First-principles data

Q: What does r2SCAN+rVV10 give for Al(111) with one in four surface atoms substituted by Au (remark: the added element's arrangement is assumed)?
A: The d-band centre of top-layer Au relative to the Fermi level is -5.10 eV.